Calculated properties

YAg₄SnSb₂Te₈(110) surface in No. 12
functional: r2SCAN
surface energy γ: 0.31 J/m^2

Ir₂ZnTe(001) surface in No. 129, slab: large
functional: RPBE
RPBE-calculated hydrogen adsorption energy ΔE_H*: 0.08 eV
ΔE_OOH* (RPBE): 4.52 eV
H adsorption energy minus OOH adsorption energy (RPBE): -4.44 eV

YbTi8O6 in C2/m, (101) surface
functional: r2SCAN
surface energy γ: 1.52 J/m^2

Zn2VO4 in Imma, (001) surface
functional: r2SCAN
valence band maximum below the vacuum level: 5.33 eV